{"formula": "CuInCl4", "sg": "Cmmm", "case": "at 6 GPa", "xc": "GW (G0W0 from PBE)", "calculated direct gap Eg,dir [eV]": 1.149}